Q: What does PET-OMat-S (machine-learned potential) give for CrFe2Pd8 [C2/m] (remark: not the ground state)?
A: The bulk modulus is 130 GPa.

Q: What does DFT-r2SCAN give for a (110)-oriented film of lanthanum monoxide (≈10 Å thick, La → Nd substitution at the outermost La sites)?
A: The net magnetization is 0.41 μB per atom.

Task: estimate the PET-MAD-S 1.6 (machine-learned potential) result for neutral Pt_In (3-fold site) in BaPtIn5 [P4/mmm] (28-atom host supercell, chemical potentials taken from the elemental phases).
Answer: formation energy 0.46 eV

Task: estimate the HSEsol result for the (100) surface of IrIn3 [Pnma] (thickness t = 7.5 Å) (remark: doubtful: it includes the strain energy of another functional's geometry).
Answer: specific surface energy 1.27 J/m^2

Task: estimate the PET-OMat-S (machine-learned potential) result for IrCo6 [P-6m2].
Answer: VRH shear modulus G 102.8 GPa, VRH-averaged elastic modulus E 260.8 GPa, c11 350.4 GPa, c12 131.3 GPa, c13 96.80 GPa and c33 341.9 GPa

Q: What does MACE-MPA-0 (machine-learned potential) give for YVN2 [P6_3/mmc]?
A: The VRH shear modulus G is 68.89 GPa, the VRH-averaged elastic modulus E is 181.3 GPa, the c11 is 254.3 GPa, the c12 is 81.55 GPa, the c13 is 103.2 GPa and the c33 is 446.4 GPa.

Task: estimate the DFT-r2SCAN result for the (010) surface of V3Cr [Immm] (thickness t = 8.3 Å).
Answer: mean nearest-neighbor separation 2.437 Å, height difference between the highest and lowest nuclei in the film 6.141 Å and min. internuclear distance 2.380 Å

Task: estimate the DFT-r2SCAN result for InGaAl4Sb2As4 [Cm].
Answer: average volume per atom 25.9 A^3/atom

Q: What does DFT-HSE06 give for NbWMoCo5 [Amm2]?
A: The density of states N(E) averaged over approximately EF ± 0.4 eV is 0.409 states/eV per atom, the spin polarization P close to the Fermi level is -0.12 % and the largest local spin magnetic moment μ_spin is 1.750 μB.

Q: What does OFR2 give for neutral In_Sc (site 3 of 3) in Sc3InN4 [Cmmm] (periodic cell with 32 atoms)?
A: The computed largest spacing between adjacent energy levels near the Fermi level is 1.191 eV and the computed highest occupied to lowest unoccupied eigenvalue gap is 1.191 eV.

Task: estimate the DFT-PBEsol result for the (100) surface of Sr2CoPtO6 [I4/m] (thickness t = 5.2 Å).
Answer: density of states N(E) averaged over approximately EF ± 0.2 eV 0.567 states/eV per atom, spin polarization P close to the Fermi level 19.54 % and largest local spin magnetic moment μ_spin 1.711 μB

Task: estimate the SCAN result for the (110) surface of SrCaAuN [Cmcm] (thickness t = 10.8 Å) (remark: doubtful: it includes the strain energy of another functional's geometry).
Answer: specific surface energy 1.07 J/m^2

Q: What does DFT-PBEsol give for Sn_P (next to 4 Al) in GaAl5N3P3 [P3m1] (substitution level 1/12) (remark: doubtful)?
A: The M_tot per cell is 0.317 μB and the largest local spin magnetic moment μ_spin is 0.046 μB.

Q: What does HSEsol give for the (110) surface of Au4Cu5Zn [C2/m] (thickness t = 11.2 Å)?
A: The vacuum work function is 4.72 eV.

Task: estimate the DFT-PBEsol result for Sc_Y (site 1 of 2) in LaY4In5 [P4/mmm] (substitution level 1/16).
Answer: substitution energy 0.20 eV

Q: What does r2SCAN+rVV10 give for neutral V_Ga (site 4 of 7) in Ga7AlSe6S2 [P3m1] (48-atom host supercell, chemical potentials taken from the elemental phases)?
A: The formation energy is 3.02 eV.

Q: What does r2SCAN+SOC give for the (100) surface of CaZnPtGe2 [I-4m2] (thickness t = 4.2 Å)?
A: The specific surface energy is 0.87 J/m^2.

Q: What does DFT-HSE06 give for Zn_Al in Ti8Al2CN5 [P-3m1] (Zn doping level: 25%)?
A: The density of states N(E) averaged over approximately EF ± 0.4 eV is 0.278 states/eV per atom.

Task: estimate the DFT-PBEsol result for a (110)-oriented film of TiMnIrZn (≈8 Å thick, Ti → Ta substitution at the outermost Ti sites).
Answer: density of states N(E) averaged over approximately EF ± 0.2 eV 0.756 states/eV per atom, spin polarization P close to the Fermi level -56.27 % and largest local spin magnetic moment μ_spin 3.252 μB

Task: estimate the DFT-HSE06 result for neutral V_Nb in a sheet of triniobium octabromide (33-atom cell, Br-rich growth conditions) (remark: doubtful: it includes the strain energy of another functional's geometry).
Answer: formation energy -2.66 eV

Q: What does WC give for the (10-10) surface of AlGeO3 [P-31m] (thickness t = 16.8 Å)?
A: The ionization potential (IP) is 6.60 eV.

Task: estimate the DFT-HSE06 result for a (100)-oriented film of V6Mo (approx. thickness: 9 Å, orientation: {332} (parent cubic basis), substitution: Ti for outermost V).
Answer: vacuum work function 3.51 eV

Task: estimate the DFT-PBEsol result for LaY4Al2 [R-3m].
Answer: density of states N(E) averaged over approximately EF ± 0.2 eV 0.861 states/eV per atom, VRH shear modulus G 27.86 GPa, VRH-averaged elastic modulus E 70.79 GPa, c11 96.78 GPa, c12 38.95 GPa and c13 19.14 GPa

Q: What does vdW-DF3-opt1 give for La4BiAsSe2 [P2/m]?
A: The density of states N(E) averaged over approximately EF ± 0.4 eV is 0.440 states/eV per atom.

Task: estimate the DFT-HSE06 result for neutral V_Zr in Zr2PdNiCu2Ga2 [P-4m2] (periodic cell with 32 atoms).
Answer: density of states N(E) averaged over approximately EF ± 0.4 eV 0.343 states/eV per atom

Q: What does DFT-HSE06 give for the (11-20) surface of LiAgC2 [P-6m2] (7.5 Å film)?
A: The ionization potential (IP) is 7.32 eV.

Q: What does DFT (LDA) give for YPd2Si [P6_3/mmc]?
A: The density of states N(E) averaged over approximately EF ± 0.4 eV is 0.517 states/eV per atom.

Q: What does DFT-HSE06 give for the (001) surface of HfCoSi [Pnma] (thickness t = 7.0 Å)?
A: The vacuum work function is 3.77 eV.

Q: What does DFT-PBEsol give for Ag_Pd (site 2 of 3) in La2ScPd4Sb3 [P-4m2] (Ag doping level: 12.5%)?
A: The density of states N(E) averaged over approximately EF ± 0.4 eV is 0.497 states/eV per atom.

Q: What does DFT-r2SCAN give for the (10-11) surface of Pt2CuIn4 [R-3m] (thickness t = 11.0 Å)?
A: The density of states N(E) averaged over approximately EF ± 0.2 eV is 0.386 states/eV per atom.

Q: What does DFT (LDA) give for the (001) surface of Mn2Pt6Ni [Fmmm] (5.8 Å film) (remark: not the ground state; doubtful: it includes the strain energy of another functional's geometry)?
A: The specific surface energy is 2.60 J/m^2.

Q: What does optB86b-vdW give for CaLaSi2 [Cmcm]?
A: The density of states N(E) averaged over approximately EF ± 0.2 eV is 0.552 states/eV per atom.